DFT results

Crystal	Case	Method	Remark	Result
dried amorphous SiO₂ surface with strained, exposed Si and a free OH density of 1.4 nm⁻²	surface Si atom (bonded to 4 O; 1.1 Å below the surface's top heavy atom; one of 8 alike)	r2SCAN on r2SCAN+rVV10 geometries	one small patch, and a learned potential made the glass; the surface is metastable, as it has a lower form	ground-state Bader charge of Si 3.21 e; Bader charge on Si in the core-hole state, including the charge of the hole 3.41 e; highest minus lowest initial-state Si 2p3/2 core-level shift (CLS) among like atoms 0.98 eV
bare Si(100), with buckled dimers (p(2×2))	Si atom (bonded to O and 3 C) of intact adsorbed SiMe3(OH), coverage 0.85 per nm²	r2SCAN on r2SCAN+rVV10 geometries	at best metastable, as a reacted form is lower	ground-state Bader charge of Si 2.88 e; Bader charge on Si in the core-hole state, including the charge of the hole 2.08 e; Bader electrons gained by the adsorbate upon core-hole creation (overestimates the charge transfer) 0.16
bare (010) surface of NiSi (space group Pnma, b < a and b < c)	surface Si atom (bonded to 4 Ni and Si, and to O of the adsorbate; 0.1 Å above the adsorbate-free surface's top heavy atom; one of 2 alike) beside reacted EtCOOH (split into C3H5O (on Ni and Si) and OH (on Si)), 0.89 nm⁻² coverage	r2SCAN on r2SCAN+rVV10 geometries	the thin slab distorts; the surface is metastable, as it has a lower form; other products may be lower	ground-state Bader charge of Si 1.23 e; Bader charge on Si in the core-hole state, including the charge of the hole 0.54 e
β-trisilicon tetranitride	complex formed by Al substituting for Si and a N monovacancy, charge 0, on the N site with 3 Si at 1.73 Å, atom: Si with 3 N at 1.73 to 1.75 Å, 1.7 Å from the defect	DFT-r2SCAN	the vacancy's electrons may be shared out unevenly	ground-state Bader charge of Si 2.24 e; defect-induced change in the Bader charge on silicon -0.84 e